DFT results

When neutral Pd_Au (7-fold site) in AgAu2Ba6Pd [R3] (30-atom cell) is calculated with r2SCAN+SOC, the DOS near E_F (about ±0.4 eV) is 0.671 states/eV per atom. We ran HISS on the (11-20) surface plane of In2La2NiPt3 [P3m1] (11.4 Å film) and found that its work function Φ is 3.42 eV. We ran mTASK on a sheet of TaOI2 [C2/m] (1 layer) and found that its ionization potential is 5.19 eV. When NbNiO4 [C2/m] is calculated with SevenNet-0 (machine-learned potential) (remark: doubtful: it relaxed to a cell whose proportions differ from the given one's by over 8%), the mean atomic volume is 12.8 Å³/atom. When P_Se (site 1 of 2) in MoNb2Se2Te4 [P3m1] (1 in 8) is calculated with rVV10 (remark: doubtful: the cells may differ in a second way, such as a distortion that only some of them made, so their differences needn't come from the stated change), the DOS near E_F (about ±0.4 eV) is 0.698 states/eV per atom. We ran HSE06 on the (101) surface of TaNb4Si3 [I4/mcm] (9.0 Å film) and found that its theoretical bandgap is 0.00 eV. We ran LDA on the (110) surface plane of Ag3Cu2 [P4mm] (4.0 Å film) (remark: doubtful) and found that its DOS near E_F (about ±0.2 eV) is 0.247 states/eV per atom. When ordered RbGaSe1.5S0.5 [P1] is calculated with r²SCAN, the directionally averaged hole effective mass (harmonic mean) is 1.463 m_e, the Voigt–Reuss–Hill shear modulus is 7.48 GPa, the modulus of elasticity (Hill average) is 19.38 GPa, the Poisson's ratio (Voigt–Reuss–Hill average) is 0.295, the polycrystalline longitudinal elastic wave velocity v_l is 2.597 km s⁻¹ and the transverse wave speed c_T in a polycrystalline solid is 1.399 km s⁻¹.